First-principles data

low-density amorphous InGaZnO4 (5.53 g/cm³), Ga atom (bonded to 5 O; 2.65 Å from the defect) at an O vacancy holding two H (charge +2; as one H on metal and a hydroxyl; the missing O was bonded to 1 Ga and 2 Zn; nearest metals Ga at 2.1 Å, Zn at 2.2 Å, Zn at 2.5 Å, Zn at 3.3 Å and Ga at 3.9 Å) by LAK on r2SCAN geometries (remark: such values missed their lab check; a learned potential made the glass) => NQCC C_Q for Ga-71 17.3 MHz
non-crystalline In–Ga–Zn oxide with [In]:[Ga]:[Zn] = 1:2:1, Ga atom (bonded to 4 O; 3.42 Å from the defect) at an O vacancy holding one H (charge +1; as H on metal; the missing O was bonded to 3 In and 1 Ga; nearest metals In at 1.9 Å, In at 2.5 Å, In at 2.6 Å, Ga at 2.7 Å and Zn at 3.0 Å) by r²SCAN (remark: such values missed their lab check; a learned potential made the glass; includes a lasting rearrangement of the glass; the sign means little, as η is near 1) => NQCC C_Q for Ga-71 -11.8 MHz, asymmetry parameter of the nuclear quadrupole interaction 0.99
non-crystalline Ga-Zn oxide of metal composition Ga:Zn = 5:1, Ga atom (bonded to 5 O at 1.89 to 2.00 Å), defect-free, quenched sample 1 by r²SCAN (remark: such values missed their lab check; a learned potential made the glass) => NQCC C_Q for Ga-71 24.6 MHz, asymmetry parameter of the nuclear quadrupole interaction 0.48
non-crystalline In–Ga–Zn oxide with [In]:[Ga]:[Zn] = 2:2:1, Ga atom (bonded to 5 O at 1.87 to 1.96 Å), defect-free, quenched sample 1 by LAK on r2SCAN geometries (remark: such values missed their lab check; a learned potential made the glass) => NQCC C_Q for Ga-71 20.0 MHz